First-principles data

[DFT-r2SCAN] rhombohedral BaCrF6 (R-3m, no. 166) (remark: without LO-TO splitting): highest optical phonon frequency at Γ = 618 1/cm
[DFT-PBEsol] tetragonal BiBrO (P4/nmm, no. 129) (remark: without LO-TO splitting): highest optical phonon frequency at Γ = 461 1/cm
[PET-OMat-S (machine-learned potential)] monoclinic Al3As3GaSb (Cm, no. 8) (remark: without LO-TO splitting): highest optical phonon frequency at Γ = 348 1/cm
[rev-vdW-DF2] orthorhombic Ga2Ru (Fddd, no. 70) (remark: without LO-TO splitting): highest optical phonon frequency at Γ = 290 1/cm